First-principles data

- MnAu₂Ag intermetallic [I-4m2], (100) slab, film thickness 6.0 Å: r²SCAN E_vac − EF 4.51 eV
- O3-type TiNaS₂, (11-20) slab, film thickness 13.9 Å: r²SCAN E_vac − EF 3.61 eV
- NiCaPN [P4/nmm], (100) slab, film thickness 5.4 Å: r²SCAN E_vac − EF 3.24 eV
- YScSi (yttrium scandium silicide) [I4/mmm], (100) slab, film thickness 8.3 Å: AM05 E_vac − EF 2.34 eV
- La₂SnSe₅ (lanthanum tin selenide), (100) thin film, thickness t ≈ 12 Å (ordered-cell indices), S substitution at the outermost Se sites: TM (remark: doubtful) E_vac − EF 5.19 eV
- SrSc4Zn5 [P4/mmm], (110) surface, 4.8 Å film: r²SCAN E_vac − EF 3.45 eV
- Nb2WMoC4 [P3m1], (11-20) surface, 4.4 Å film: r²SCAN E_vac − EF 4.08 eV
- BaPt₄Si₄ (barium platinum silicide), (100) thin film, thickness t ≈ 13 Å (ordered-cell indices), Cu substitution at the outermost Pt sites: HISS+SOC E_vac − EF 4.07 eV
- MgScZnIn intermetallic [F-43m], (110) slab, film thickness 12.0 Å: GGA-PBEsol E_vac − EF 4.18 eV
- NbIr₄Al₅ intermetallic [P4/mmm], (110) slab, film thickness 4.2 Å: optB88-vdW E_vac − EF 5.08 eV
- WRuNi₂ intermetallic [I4/mmm], (100) slab, film thickness 3.6 Å: r²SCAN E_vac − EF 4.72 eV
- BaVSn2F8 [P-1], (110) surface, 10.4 Å film: HISS (remark: doubtful: the run may have ended in a false, metastable or unconverged electronic or spin state) E_vac − EF 3.40 eV
- CaRhBi₂ intermetallic [P4/nmm], (100) slab, film thickness 9.0 Å: r²SCAN E_vac − EF 3.76 eV
- Pd₅Au₄Bi intermetallic [P4/mmm], (110) slab, film thickness 7.1 Å: HSE (remark: doubtful: the cells may differ in a second way, such as a distortion that only some of them made, so their differences needn't come from the stated change) E_vac − EF 4.96 eV
- TiNb₂Ga₂ intermetallic [P4/mbm], (101) slab, film thickness 12.4 Å: GGA-PBEsol E_vac − EF 4.00 eV
- TaRhP [Pnma], (010) surface, 3.7 Å film: rev-vdW-DF2 E_vac − EF 4.95 eV
- TiTaW intermetallic [P3m1], (11-20) slab, film thickness 11.3 Å: GGA-PBEsol E_vac − EF 4.74 eV
- Co3Si [Cmcm], (001) surface, 7.3 Å film: HISS (remark: doubtful) E_vac − EF 4.39 eV
- LuIrSn intermetallic [P-62m], (10-10) slab, film thickness 12.9 Å: r²SCAN+SOC E_vac − EF 3.84 eV
- 1T-CrTe2 [P-3m1], sheet, 1 layer: r²SCAN+rVV10 E_vac − EF 5.55 eV
- Ta₄Nb₄Mo intermetallic [I4/mmm], (100) slab, film thickness 9.8 Å: r²SCAN E_vac − EF 3.68 eV
- Ru2Rh2NiAl5 [P4mm], (110) surface, 4.2 Å film: GGA-PBEsol E_vac − EF 4.84 eV
- CoAu₂CuSn₄ intermetallic [P3m1], (11-20) slab, film thickness 4.1 Å: r²SCAN+rVV10 E_vac − EF 4.42 eV
- BaMgAg intermetallic, (001) thin film, thickness t ≈ 9 Å (ordered-cell indices), Ca substitution at the outermost Ba sites: GGA-PBEsol E_vac − EF 2.87 eV
- ScAlGe (scandium aluminum germanide) [P4/nmm], (100) slab, film thickness 3.9 Å: BEEF-vdW E_vac − EF 4.13 eV
- CaMgY₂ intermetallic, (110) thin film, thickness t ≈ 8 Å (ordered-cell indices), Sr substitution at the outermost Ca sites: r²SCAN E_vac − EF 2.87 eV
- Hf₄C₂AsTe [P-6m2], (11-20) slab, film thickness 3.4 Å: r²SCAN E_vac − EF 4.20 eV
- AlSb (aluminum antimonide) [Cm], (010) slab, film thickness 8.0 Å: HISS E_vac − EF 4.64 eV; vs experiment: AlSb (zincblende, F-43m): work function 4.86 eV
- MgNi₃ intermetallic [P6₃/mmc], (0001) slab, film thickness 8.2 Å: LDA E_vac − EF 4.66 eV
- ScHfN (scandium hafnium nitride) [P3m1], (11-20) slab, film thickness 4.8 Å: HISS E_vac − EF 3.12 eV
- NbMoPd₄ intermetallic [Pmmm], (110) slab, film thickness 9.0 Å: r²SCAN E_vac − EF 4.81 eV
- In₅Sn intermetallic [R32], (10-10) slab, film thickness 9.9 Å: HSEsol (remark: doubtful) E_vac − EF 4.06 eV